Simulation summary

We ran GFN1-xTB (tight binding) on orthorhombic ScB7P8 (Pmm2) and found that its cell volume per atom is 15.5 Å³/atom.